Compound; Symmetry; Theory; Result
Al2PAsO8; Cmmm; DFT (LDA); mean electron effective mass 0.38 electron masses
Cs2Ag2HfS4; C222, no. 21; rSCAN; hole mass (harmonic mean over directions) 0.916 m_e